{"compound": "Sb₂Te₃", "system": "knocked-on antimony atom, tetradymite structure, 6-fold coordinated by Te, 140-atom supercell at 0 K, r2SCAN+rVV10 lattice constants, recoil ~3° from [000-1] and 49° from a bond direction, impact parameter 2.3 Å with the Sb atom 4.0 Å ahead", "method": "r2SCAN molecular dynamics", "remark": "not checked against measurements; an atom ends near the limit at which its site counts as vacant", "TDE for Frenkel pair production (PKA or any other atom) [eV]": 5.51}
{"compound": "BN", "space_group": "F-43m", "system": "recoiling B atom, bonded to 4 N, 184-atom cell at 0 K, kicked along [0.34 0.92 -1], 49° from pointing at a bonded neighbour, on a line that passes 0.6 Å from the B atom 2.5 Å ahead", "method": "r2SCAN molecular dynamics", "remark": "not checked against measurements", "displacement threshold energy Ed for creating a stable defect of any kind [eV]": 70.8, "TDE for Frenkel pair production (PKA or any other atom) [eV]": 70.8}
{"compound": "ordered In₀.₅Ga₀.₅As", "system": "knocked-on gallium atom, CuAu-type ordered zincblende, As_4 first-neighbour shell, 144 atoms, T = 0 K, direction [-0.41 -1 -0.02] at 41° to the closest bond, passing 1.3 Å from the As atom 4.7 Å ahead", "method": "r2SCAN molecular dynamics", "remark": "not checked against measurements; the atoms were still rearranging at a trajectory's end", "displacement threshold energy Ed for creating a stable defect of any kind [eV]": 23.7, "TDE for Frenkel pair production (PKA or any other atom) [eV]": 23.7}